{"compound": "orthorhombic Zn-Sc-In compound ZnSc2In", "space_group": "#63", "method": "HSEsol", "remark": "doubtful: the cells may differ in a second way, such as a distortion that only some of them made, so their differences needn't come from the stated change", "density of electronic states g(E) within roughly 0.2 eV on either side of the Fermi level [states/eV per atom]": 0.523}